Calculated properties

rev-vdW-DF2 gives SiH3 adsorbed on Si-terminated Mo3Si(110) precovered with 14.8 F per nm² (1.35 nm² cell) (remark: the surface itself rearranges; the layer rearranges into a lower form than its reference; the layer has a lower arrangement that the search missed; may include a further rebuilding of the surface) a nearest-neighbour Si_ads–Mo_surf distance of 2.66 Å, a minimum Si(ads)-Si(surf) bond distance of 2.67 Å, a nearest-neighbour H_ads–Mo_surf distance of 1.88 Å and a maximum Si-H bond length within the adsorbate of 1.64 Å.